formula & system & functional & remark & result \\
\hline
slab of Si(111) whose top-layer atoms are each capped with one H & etch step (*Si)GeH3 + H2O(g) → *SiH + GeH3(OH)(g) (H2O breaking the last Ge-Si back bond), cell area 1.15 nm² & r²SCAN+rVV10 & not checked against measurements & pre-reaction adsorption energy (negative = favorable) -0.12 eV; relative energy of the separated products (separated reactants = 0) 0.38 eV; ΔE$_{rxn}$ from isolated reactants to adsorbed products (before desorption) 0.18 eV; energy required to desorb the volatile reaction product 0.20 eV \\
α-cristobalite SiO2(101) with 4.9 single silanols per nm² & reaction O-HfBr3* + NH3 → O-HfBr2(NH2)* + HBr (co-reactant's ligand exchange; following O-H* + HfBr4 → O-HfBr3* + HBr; the grafted Hf is bonded to one O and one OH of the surface), 1.63 nm² cell & RPBE//r²SCAN+rVV10 & not checked against measurements & adsorption energy prior to reaction, negative for binding -0.74 eV; reaction energy after desorption of the gaseous product, relative to the separated reactants 0.87 eV; overall reaction energy at the best site found, separated reactants to separated products 0.66 eV; energy of reaction from isolated reactants to adsorbed products, before any product desorbs 0.64 eV; E$_{des}$ (product) 0.23 eV \\